Relaxed structures from a DFT study of a Ga vacancy near the interface of Si3N4 on the polar faces of Al0.25Ga0.75N

They can include metastable forms and reference structures, such as a clean host or a free molecule. Learned potentials proposed many of the starting structures, and made any amorphous part.

A periodic cell (Al40Ga109H42N292Si100, charge -1, net moment 2 μB), relaxed in HSE06:
583
Lattice="11.0371 11.4701 0 -11.9201 11.4701 0 -0.3003 -0.2072 23.7841" pbc="T T T"
H -4.19 10.316 0.023
H 7.297 10.304 0.015
N 9.742 12.673 0.433
N 0.041 6.639 0.526
N -1.725 12.673 0.474
N -0.4 18.103 0.537
N -2.303 4.41 0.672
N -2.748 15.879 0.678
N 0.753 3.547 0.802
N 2.123 8.905 0.848
N -0.917 9.686 0.829
N -7.185 11.075 0.765
N 4.304 11.075 0.767
N -4.937 13.447 0.809
N 6.547 13.448 0.796
N -8.099 14.187 0.824
N 3.391 14.183 0.831
N 0.309 14.994 0.837
N -5.832 16.495 0.765
N 5.651 16.493 0.765
N 1.693 20.369 0.809
N -1.366 21.156 0.796
N -3.172 7.373 0.921
N -6.231 8.038 0.918
N 5.246 8.042 0.917
N 2.662 17.275 0.946
N -3.611 18.843 0.92
N 3.101 5.812 0.964
N -4.012 10.421 1.01
N 7.471 10.419 1.001
N -10.311 11.895 0.992
N 1.194 11.889 0.957
Ga -3.184 13.971 1.25
Ga 8.299 13.966 1.242
Al 0.38 1.701 1.284
Ga -1.339 7.862 1.334
Al -2.232 10.972 1.321
Al 9.259 10.963 1.312
Ga 2.576 4.097 1.448
Ga -0.526 4.877 1.39
Ga -3.643 5.572 1.444
Ga 1.788 7.055 1.375
Al 0.838 10.193 1.427
Ga -5.396 11.74 1.432
Ga 6.101 11.741 1.423
Ga -8.588 12.358 1.436
Ga 2.922 12.364 1.437
Al -0.037 13.152 1.359
Ga -6.243 14.659 1.403
Ga 5.246 14.658 1.399
Ga -0.967 16.352 1.398
Ga -4.084 17.048 1.446
Ga 1.354 18.533 1.388
Ga -1.77 19.347 1.356
Al 4.765 6.269 1.457
Ga 6.995 8.629 1.548
Ga -7.591 9.324 1.495
Ga 3.904 9.329 1.497
Ga 2.14 15.571 1.459
Al 4.319 17.736 1.456
Al 0.39 21.639 1.479
Ga -4.494 8.63 1.55
N 0.128 1.982 3.129
N -2.248 10.937 3.237
N 9.226 10.929 3.227
N -0.517 4.868 3.304
N -1.377 7.848 3.293
N 0.862 10.076 3.332
N -8.157 12.496 3.304
N -0.084 13.224 3.275
N -3.131 13.983 3.256
N 8.339 13.984 3.252
N -0.956 16.309 3.31
N -1.846 19.285 3.301
N 0.39 21.325 3.253
N 2.577 4.062 3.399
N -3.648 5.543 3.366
N 4.827 6.329 3.378
N 1.733 7.117 3.372
N -7.572 9.298 3.418
N 3.898 9.319 3.422
N -5.386 11.664 3.379
N 6.088 11.668 3.37
N 3.055 12.416 3.383
N -6.252 14.801 3.361
N 5.221 14.785 3.358
N 2.141 15.504 3.405
N -4.099 17.009 3.368
N 4.393 17.783 3.376
N 1.318 18.521 3.377
N -4.526 8.607 3.458
N 6.946 8.609 3.454
Ga -2.271 4.28 3.95
Al 3.043 5.837 3.922
Ga -0.931 9.65 3.933
Ga 1.247 11.918 3.918
Ga -1.823 12.714 3.943
Ga -4.926 13.478 3.933
Ga 6.553 13.476 3.931
Al 2.61 17.274 3.931
Ga -1.312 21.126 3.923
Ga 0.818 3.559 3.988
Ga -0.034 6.62 3.996
Ga -3.146 7.337 3.98
Al -6.263 8.064 4.017
Al 5.219 8.079 4.017
Al 2.141 8.856 3.999
Ga -4.019 10.427 3.975
Ga 7.465 10.425 3.97
Ga 4.35 11.138 4.036
Ga 9.632 12.673 3.96
Ga 3.465 14.215 3.99
Ga -8.014 14.27 4.027
Ga 0.362 14.993 3.964
Ga -2.716 15.758 3.951
Al -5.826 16.53 3.981
Al 5.653 16.517 3.976
Ga -0.467 18.09 3.982
Ga -3.587 18.806 3.982
Al 1.674 20.31 3.985
Ga -7.12 11.08 4.071
N -1.377 1.225 5.896
N 0.778 3.552 5.924
N -2.222 4.297 5.901
N 3.001 5.843 5.85
N -0.029 6.561 5.945
N -3.139 7.356 5.917
N -6.279 8.12 5.898
N 5.195 8.127 5.897
N -9.302 8.833 5.899
N 2.167 8.851 5.901
N -0.939 9.65 5.885
N -4.049 10.45 5.926
N 7.428 10.453 5.923
N 1.256 11.929 5.893
N -1.82 12.695 5.896
N -4.929 13.425 5.906
N 6.551 13.424 5.903
N -8.014 14.232 5.947
N 3.459 14.212 5.933
N 0.337 15.01 5.921
N -2.666 15.767 5.903
N -5.808 16.514 5.865
N 5.673 16.505 5.862
N 2.567 17.297 5.858
N -0.469 18.024 5.941
N -3.584 18.827 5.92
N -1.382 21.118 5.883
N -7.097 11.117 6.002
N 4.373 11.125 5.987
N -10.199 11.948 6.013
Ga 0.425 1.708 6.539
Ga -2.706 2.492 6.513
Ga 2.571 4.048 6.535
Al -0.493 4.799 6.527
Ga -3.6 5.552 6.498
Ga -6.701 6.313 6.518
Ga 4.777 6.318 6.517
Al 1.725 7.092 6.492
Ga -1.364 7.872 6.536
Ga -4.502 8.639 6.507
Ga 6.984 8.642 6.505
Al -7.591 9.354 6.528
Al 3.899 9.362 6.525
Ga 0.835 10.145 6.548
Ga -10.623 10.187 6.489
Ga -2.264 10.915 6.546
Ga 9.229 10.908 6.541
Al -5.37 11.678 6.538
Al 6.114 11.678 6.531
Ga -3.156 13.968 6.514
Ga -6.245 14.728 6.542
Ga 5.232 14.723 6.534
Ga 2.132 15.515 6.525
Al -0.933 16.274 6.519
Ga -4.041 17.029 6.5
Al 1.285 18.563 6.485
Ga -1.795 19.351 6.524
Ga -8.487 12.426 6.563
Ga 3.016 12.429 6.565
Ga -0.054 13.207 6.556
N -0.486 4.794 8.423
N -3.648 5.55 8.436
N 1.729 7.094 8.383
N -7.55 9.323 8.421
N 3.925 9.326 8.416
N -5.372 11.683 8.442
N 6.098 11.683 8.437
N -0.926 16.255 8.419
N -4.089 17.021 8.438
N 1.29 18.554 8.382
N 0.407 1.716 8.549
N -2.722 2.501 8.456
N 2.615 4.008 8.493
N -6.647 6.309 8.479
N 4.83 6.314 8.478
N -1.371 7.91 8.478
N -4.529 8.622 8.453
N 6.948 8.624 8.451
N -10.63 10.173 8.526
N 0.849 10.188 8.522
N -2.262 10.912 8.498
N 9.214 10.913 8.498
N 2.985 12.466 8.528
N -0.021 13.167 8.529
N -3.158 13.969 8.457
N 5.192 14.75 8.494
N -6.279 14.756 8.499
N 2.173 15.47 8.486
N -1.813 19.374 8.473
N -8.465 12.478 8.554
Ga -2.276 4.306 9.029
Ga -0.036 6.601 9.026
Ga -3.163 7.356 9.017
Al -6.254 8.086 9.029
Al 5.228 8.087 9.028
Ga -2.717 15.778 9.027
Ga -0.477 18.072 9.02
Ga -3.6 18.829 9.013
Ga -1.384 1.235 9.107
Ga 0.843 3.512 9.133
Al -5.369 5.029 9.051
Ga 3.025 5.813 9.093
Ga -9.329 8.856 9.1
Ga 2.157 8.855 9.109
Ga -4.047 10.404 9.086
Ga 7.435 10.407 9.082
Ga -7.164 11.131 9.065
Ga 4.316 11.13 9.064
Al -10.196 11.921 9.124
Ga -1.829 12.704 9.108
Ga -4.936 13.466 9.094
Ga 6.544 13.466 9.09
Al -8.014 14.225 9.11
Al 3.459 14.224 9.103
Ga 0.404 14.984 9.128
Al -5.808 16.503 9.053
Ga 2.582 17.281 9.088
Ga -0.916 9.691 9.191
Al 1.279 11.921 9.166
Ga -1.347 21.161 9.177
N -5.348 4.996 10.947
N -3.134 7.377 10.926
N -6.263 8.078 10.919
N 5.213 8.083 10.918
N -5.788 16.471 10.948
N -0.458 18.108 10.948
N -3.575 18.849 10.925
N -2.281 4.31 10.955
N 2.967 5.844 11.041
N -0.017 6.641 10.951
N 7.432 10.408 11.049
N -7.205 11.039 11.01
N 4.268 11.044 11.006
N -8.012 14.242 11.012
N 3.463 14.231 11.004
N -2.722 15.78 10.953
N 2.525 17.307 11.039
N -1.411 1.293 11.056
N 0.824 3.501 11.134
N -9.297 8.799 11.078
N 2.179 8.806 11.078
N -4.043 10.406 11.051
N -10.225 11.921 11.08
N 1.248 11.92 11.091
N -1.849 12.763 11.054
N -4.879 13.447 11.067
N 6.598 13.447 11.064
N 0.38 14.964 11.128
N -0.919 9.752 11.212
N -1.362 21.222 11.21
Ga -0.508 4.863 11.526
Ga -0.95 16.335 11.523
Al 0.361 1.704 11.632
Al -2.689 2.575 11.577
Ga -3.615 5.616 11.581
Ga -6.695 6.267 11.556
Ga 4.785 6.27 11.557
Ga -1.38 7.897 11.603
Ga -4.495 8.591 11.564
Ga 6.986 8.593 11.562
Al -7.552 9.259 11.596
Al 3.928 9.262 11.599
Ga -5.452 11.632 11.592
Ga 6.027 11.635 11.592
Al -0.086 13.177 11.645
Al -3.132 14.047 11.577
Ga -6.247 14.699 11.63
Ga 5.23 14.696 11.627
Ga -4.055 17.089 11.579
Ga -1.819 19.37 11.599
Al 1.67 7.071 11.676
Ga 9.137 11.023 11.745
Ga -8.44 12.434 11.69
Ga 3.037 12.434 11.703
Al 1.229 18.541 11.673
Ga 2.606 4.058 11.782
Ga -10.532 10.12 11.846
Ga -2.346 11.025 11.753
Ga 2.164 15.526 11.779
Ga 0.944 10.116 11.864
H 0.244 1.513 13.215
H -0.201 12.978 13.225
H -8.171 12.599 13.282
H 3.271 12.59 13.288
N -2.54 2.945 13.384
N -5.822 11.487 13.426
N 5.653 11.493 13.426
N -2.976 14.414 13.384
N -0.684 5.199 13.454
N -3.403 5.766 13.497
N -6.469 6.099 13.456
N 5.009 6.102 13.456
N 1.386 7.157 13.549
N -1.494 7.812 13.496
N -4.504 8.272 13.453
N 6.975 8.274 13.451
N -1.124 16.667 13.452
N -3.844 17.236 13.495
N 0.946 18.623 13.548
N -1.934 19.279 13.494
N -7.424 8.682 13.554
N 4.053 8.686 13.554
N 2.948 4.283 13.661
N -6.349 14.611 13.735
N 5.127 14.607 13.734
N 2.505 15.747 13.659
N -9.905 9.831 13.813
N 1.57 9.833 13.815
N -2.901 11.476 13.811
N 8.575 11.476 13.81
H -0.019 4.535 13.875
Si -2.327 4.564 13.928
H -7.217 9.616 13.941
H 4.26 9.619 13.943
H 6.098 14.861 13.947
Si -2.767 16.034 13.927
H -0.46 16.003 13.875
Si -3.089 7.408 14.006
Si -5.995 7.61 14.041
Si 5.485 7.612 14.039
H -5.38 14.862 13.955
Si -3.529 18.877 14.004
Si -0.221 6.84 14.113
Si -0.661 18.308 14.112
Si -7.372 16.122 14.215
Si 4.105 16.12 14.215
H 0.451 2.651 14.301
Si 2.378 8.348 14.312
H 0.007 14.12 14.304
Si 1.937 19.817 14.31
H -2.162 10.985 14.363
H 9.315 10.983 14.358
Si -6.322 12.819 14.443
Si -4.525 11.197 14.491
Si 6.954 11.196 14.489
Si 5.166 12.823 14.453
Si -3.083 13.197 14.567
Si 8.399 13.195 14.566
N 0.555 3.389 15.008
N 0.111 14.859 15.01
Si 2.173 3.908 15.124
Si -10.58 10.604 15.106
Si 0.897 10.607 15.11
N -4.663 12.862 15.148
Si 1.73 15.377 15.124
N 6.819 12.861 15.152
N -10.393 12.276 15.377
N 1.085 12.278 15.381
N -0.806 10.656 15.531
N -1.246 22.123 15.527
N -2.275 4.317 15.596
N -2.718 15.788 15.595
N -3.021 7.857 15.713
N -8.553 14.216 15.707
N 2.925 14.217 15.708
N -3.462 19.324 15.712
N -1.378 1.839 15.764
N -5.795 7.657 15.753
N 5.682 7.658 15.751
N -4.894 10.183 15.789
N 6.584 10.182 15.788
N -7.263 11.946 15.768
N 4.216 11.948 15.77
N -1.822 13.31 15.767
N -0.393 6.791 15.866
N -7.223 16.31 15.947
N 4.253 16.31 15.948
N -0.834 18.258 15.865
Si -0.862 3.46 16.022
N -8.676 8.048 16.005
N 2.803 8.051 16.005
Si -1.305 14.931 16.024
Si -0.096 0.81 16.129
Si -0.539 12.283 16.135
Si -8.897 12.654 16.141
Si 2.581 12.656 16.144
H -2.435 5.109 16.202
H -2.88 16.579 16.201
N 1.941 5.256 16.253
Si -4.45 8.593 16.289
Si 7.029 8.592 16.287
N 1.497 16.726 16.253
Si -1.679 7.586 16.746
Si -7.112 7.934 16.745
Si 4.368 7.935 16.744
N -10.198 10.024 16.747
N 1.28 10.026 16.748
Si -2.12 19.053 16.746
Si -6.214 10.871 16.775
Si 5.265 10.872 16.775
Si -7.391 14.819 16.84
Si 4.086 14.821 16.843
H -5.514 13.528 16.921
H 5.964 13.53 16.924
Si 0.485 5.754 17.004
Si 0.042 17.223 17.005
Si 3.435 5.399 17.054
Si 2.99 16.871 17.055
Si -0.811 21.672 17.146
Si -0.37 10.204 17.15
Si -8.975 9.163 17.443
Si 2.505 9.166 17.443
N -7.242 9.581 17.375
N 4.237 9.582 17.375
N -0.416 4.219 17.463
N -0.858 15.687 17.466
N -6.236 13.835 17.577
N 5.241 13.837 17.579
H -4.674 6.059 17.696
H -5.113 17.525 17.693
N -1.185 8.919 17.786
N -9.332 12.832 17.785
N 2.145 12.835 17.789
N -1.626 20.387 17.784
N -0.148 0.318 17.854
N -2.083 6.437 17.941
N 4.048 6.709 17.948
N -0.59 11.789 17.86
N -2.523 17.904 17.942
N -4.403 8.774 18.005
N 7.074 8.773 18.002
N -5.082 11.598 18.031
N 6.395 11.598 18.03
N 3.605 18.179 17.951
N 3.493 4.012 18.059
N 3.048 15.483 18.061
H -9.892 12.098 18.188
H 1.584 12.1 18.19
N 0.597 6.753 18.436
N 0.156 18.22 18.438
H -3.181 13.618 18.529
H 8.298 13.62 18.511
Si -3.553 6.001 18.65
Si -3.994 17.468 18.649
Si -4.117 10.367 18.729
Si 7.359 10.366 18.726
Si -9.248 14.206 18.793
Si 2.227 14.209 18.797
Si -1.423 3.897 18.9
Si -1.863 15.366 18.905
N -1.834 2.215 18.966
Si -6.022 12.758 19.007
Si 5.456 12.758 19.008
N -2.273 13.685 18.977
N -3.129 4.437 19.197
Si -0.916 6.521 19.225
N -9.375 8.848 19.18
N 2.105 8.852 19.18
N -3.57 15.905 19.198
Si -1.357 17.988 19.228
Si -1.121 0.69 19.266
N 8.969 10.678 19.343
Si -1.559 12.161 19.277
N -2.508 10.679 19.35
Si -1.377 9.304 19.485
Si -1.82 20.772 19.482
Si -4.983 8.132 19.568
Si 6.496 8.13 19.566
Si 4.269 6.285 19.668
Si 3.825 17.756 19.671
N 1.298 3.039 19.816
Si 1.598 7.274 19.782
N -6.945 11.414 19.806
N 4.532 11.413 19.807
N 0.855 14.508 19.826
Si 1.154 18.74 19.787
N -0.552 4.985 19.924
N -0.993 16.453 19.931
N -8.109 13.769 19.977
N 3.37 13.771 19.978
N -6.503 16.382 20.024
N 4.976 16.383 20.026
N 2.557 5.869 20.116
N -3.986 6.868 20.1
N -6.589 7.932 20.118
N 4.888 7.931 20.116
N 2.116 17.337 20.125
N -4.428 18.336 20.098
N -1.588 7.782 20.167
N -4.844 9.76 20.168
N 6.63 9.759 20.163
N -5.527 13.962 20.222
N 5.951 13.963 20.222
N -2.031 19.25 20.166
Si -4.379 4.063 20.294
Si -4.819 15.532 20.296
N -0.031 9.897 20.432
Si -9.766 10.068 20.416
Si 1.714 10.07 20.42
N -9.788 11.795 20.351
N 1.692 11.796 20.357
N -0.474 21.366 20.429
Si 1.123 4.668 20.454
Si 0.677 16.135 20.471
Si -6.7 9.75 20.648
Si 4.778 9.747 20.647
Si -7.03 14.844 20.61
Si 4.449 14.844 20.613
Si -8.155 12.205 20.651
Si 3.325 12.209 20.653
Si 1.121 1.605 20.894
H -0.388 10.71 20.949
Si 0.682 13.077 20.907
H -0.832 22.177 20.946
N -0.497 0.942 20.984
N -0.935 12.41 20.998
Si -2.791 7.38 21.319
H 0.147 8.233 21.343
Si -3.233 18.849 21.319
H -0.297 19.695 21.348
N 0.692 7.373 21.392
N 0.247 18.835 21.395
N -8.342 9.898 21.508
N 3.135 9.894 21.513
Si -4.223 10.097 21.768
Si 7.254 10.098 21.76
N -4.136 4.33 22.031
N -3.55 11.75 22.021
N 7.918 11.756 21.992
N -4.577 15.796 22.034
N 0.774 4.842 22.164
N -1.937 6.036 22.208
N -3.285 8.747 22.173
N 8.188 8.749 22.164
N -5.954 10.156 22.249
N 5.524 10.154 22.247
N 0.325 16.302 22.182
N -2.38 17.503 22.211
H -4.354 12.297 22.344
H 7.113 12.303 22.311
N -7.862 12.412 22.328
N 3.621 12.413 22.329
N -7.416 15.116 22.265
N 4.064 15.115 22.268
Si -1.682 1.261 22.359
N 1.658 2.299 22.384
N -1.376 3.044 22.361
H -6.024 6.138 22.396
H 5.459 6.137 22.393
Si -2.112 12.728 22.382
N 1.223 13.771 22.395
N -1.815 14.507 22.383
Si -0.17 6.248 22.488
Si -0.612 17.715 22.504
Si -2.524 4.41 22.684
Si -2.966 15.879 22.692
Si -7.434 10.83 22.805
Si 4.048 10.831 22.803
Si -6.161 16.219 22.797
Si 5.317 16.22 22.797
Si 0.363 3.365 22.871
Si -8.505 13.885 22.891
Si 2.977 13.885 22.897
Si -0.076 14.823 22.9
H 1.891 8.687 23.612
H -1.263 9.463 23.591
H 1.48 20.135 23.577
H -1.726 20.924 23.561
H -3.529 7.328 23.697
H -6.502 7.878 23.683
H 4.977 7.885 23.682
H -3.962 18.795 23.695
